Computed values

crystal  symmetry  case  functional  result
hexagonal ZnMg8N6  #193  Ge_N defect  the study of a defect (r2SCAN, against HSE06's band edges)  defect formation enthalpy at mid-gap E_F under the growth conditions most favourable to the defect 4.50 eV
tetragonal Sr4As2O  #139  -  r2SCAN+rVV10  mean atomic volume 27.1 A^3/atom
AgHgO2  P-1  -  r²SCAN  density ρ 9.31 g/cm^3; energy above the convex hull of competing phases 18 meV atom⁻¹; cohesive energy 2.50 eV/atom; DOS at the Fermi level 0.22 per eV per atom
orthorhombic PbAu3Pd4  #69  H_i defect  r²SCAN  H binding energy (one added atom) -0.33 eV; volume occupied by a single inserted H atom 4.1 Å^3; change in total cell magnetisation on addition of one hydrogen atom 0.00 μ_B